Calculated properties

- tetragonal GeTaTi(001) surface (I4/mmm, No. 139), 7.1 Å thin film: r²SCAN+SOC density of states within about 0.2 eV of the Fermi energy 0.680 states/eV per atom
- orthorhombic HfSbTe(100) surface (Immm, No. 71), 5.8 Å thin film: GGA-PBEsol (remark: doubtful) density of states within about 0.2 eV of the Fermi energy 0.411 states/eV per atom
- monoclinic Al5Ti (C2/m, No. 12): r²SCAN-L density of states within about 0.2 eV of the Fermi energy 0.677 states/eV per atom
- hexagonal BiN2SnTi4(11-20) surface (P-6m2, No. 187), 4.8 Å thin film: HSE (remark: doubtful: the k-mesh, or the interpolation on it, may be too coarse) density of states within about 0.2 eV of the Fermi energy 0.379 states/eV per atom
- rhombohedral CuNiSiSr (R3m, No. 160): optPBE-vdW density of states within about 0.2 eV of the Fermi energy 0.467 states/eV per atom, Fermi-surface average of vF 5.480 10⁵ m/s
- MoNb2Ti4, (001)-oriented slab, film thickness ca. 12 Å, Miller–Bravais indices {11-20} in the underlying hexagonal lattice: r²SCAN density of states within about 0.2 eV of the Fermi energy 1.340 states/eV per atom
- MoRu6 (C2/m), (100) surface, 8.4 Å film: GGA-PBEsol density of states within about 0.2 eV of the Fermi energy 1.116 states/eV per atom
- monoclinic GaPd2Pt3(010) surface (C2/m, No. 12), 4.2 Å thin film: HISS density of states within about 0.2 eV of the Fermi energy 0.519 states/eV per atom